DFT results

| Compound | Space group | Method | E_f [eV/atom] |
|---|---|---|---|
| CoNi2 | Pnma | r²SCAN | 0.02 |